compound & symmetry & case & theory & remark & substitution energy [eV] \\
\hline
TaNb3AsP3 & Cm & Ge substituting for P (site 5 of 6), 1 in 12 & PBEsol & doubtful: it relaxed to a cell whose proportions differ from the given one's by over 8% & 1.8 \\